Computed values

Task: estimate the r²SCAN+rVV10 result for a free-standing (111) film of 5 cation layers cut from monoclinic (P21/c) HfO2 (with 4 × (O replaced by 2 F) on each face per 49 Å² cell) (remark: the same calculation in HSE06 missed its lab check; the k-mesh can miss a band edge).
Answer: ionization energy (IE) from the bulk VBM to the mean vacuum level of the two faces 9.96 eV